formula & functional & remark & result \\
\hline
ZrSiSe/single-layer GaSe & r2SCAN+rVV10 with HSE06 band edges & this method failed a lab check: a barrier's change between two contacts, against spectra & E_c − E_F at the interface 1.599 eV; E_F − E_v at the interface 1.389 eV \\
Os(0001) bonded to Sr-terminated orthorhombic perovskite-type SrZrO3(101) & r2SCAN+rVV10 & - & interface distance d_int 2.44 angstrom \\